Simulation summary

Calculations on BeP8 (P-31m) with r²SCAN yield a magnetic moment per atom of 0.00 μB per atom.
With HSE06, we obtain for LuPaO4 (P4/mmm) a calculated minimum vertical gap between the valence and conduction bands of 4.21 eV and a calculated energy gap including spin-orbit interaction of 3.90 eV.
With r2SCAN+rVV10, averaged at 300 K, we obtain for TlAlSe₂ (#140) an average hole effective mass of 0.572 m₀.
Calculations on copper trifluoride (#167) with derived from ABINIT (r2SCAN) and from harmonic phonons (PBEsol) yield a ρc_v (PBEsol, harmonic, 298 K) of 3.13 MJ/(m³·K).
With HSE06, we obtain for K₂HfS₂F₂ (#55) a calculated minimum vertical gap between the valence and conduction bands of 2.88 eV.
Calculations on TmAgSn (#186) with r²SCAN yield an atomic volume of 23.0 Å³/atom.
With r²SCAN, we obtain for ThPdGa2 (Cmcm) a min. plasma freq. over all directions of 2.98 eV, a maximum directional plasma frequency ωp,max of 3.19 eV, a square root of the Fermi-surface average of v_F² of 5.40 10⁵ m/s, a resistivity–mean free path product of 29.5 10⁻¹⁶ Ω m², a product of bulk resistivity and mean free path along the most favourable axis of 28.3 10⁻¹⁶ Ω m² and a resistivity–mean free path product along the least favorable axis of 31.3 10⁻¹⁶ Ω m².
Calculations on Zn₂GaTe₂SeI (#8) with r²SCAN yield a crystallographic density Dx of 5.23 g/cm³ and a cohesion energy of 2.62 eV atom⁻¹.
With r2SCAN+rVV10, we obtain for SnTa₂O₆ (#162) a hole effective mass in the heaviest direction of 0.70 m₀, a separation ΔE between the top valence band and the next lower band at the hole band edge of 2.69 eV, a closest approach in energy of the next band to the lowest conduction band in the vicinity of the CBM of 0.01 eV and a minimum energy spacing between the highest and second-highest valence bands near the band edge of 2.60 eV.
With Boltzmann equation in PET-MAD, on a structure that the potential relaxed and DFT didn't, we obtain for ZnCoRhO₄ (#74) (temperature: 300) a coherence (tunnelling) conductivity normalised to total κL at 300 K (BTE, MLIP force constants) of 1 %, a fraction of the scattering of heat-carrying phonons arising from four-phonon (4ph) processes at 300 K in a Boltzmann transport calculation with a machine learning interatomic potential (MLIP) of 6 % and a phonon mean-free-path at a normalised accumulated thermal conductivity of 0.5 at 300 K (Peierls–Boltzmann equation, ML interatomic potential) of 166.8 nm.
Calculations on NaPb₃SbS₅ (#1) with r2SCAN+rVV10 yield a crystallographic density Dx of 6.07 g/cm³, an energy above the convex hull of competing phases of 19 meV per atom and a cohesion energy of 3.57 eV atom⁻¹.
Calculations on RuAsTe (#14) (temperature: 300) with Boltzmann equation in PET-OMat, on a structure that the potential relaxed and DFT didn't yield an average κL at 300 K (MLIP, BTE) of 17.14 W/(m·K), a largest principal value of the lattice thermal conductivity tensor at 300 K (machine learning interatomic potential, phonon BTE) of 18.11 W/(m·K), a MLIP-BTE phonon thermal conductivity at 300 K, minimised over all directions of 15.56 W/(m·K), a MLIP-based Boltzmann-transport lattice thermal conductivity anisotropy (highest/lowest direction) at 300 K of 1.16, an isotopically pure mean κL at 300 K (MLIP, BTE) of 18.07 W/(m·K) and a MLIP-predicted mean relative line width of the phonon modes at 300 K from the Peierls-Boltzmann equation of 0.2 %.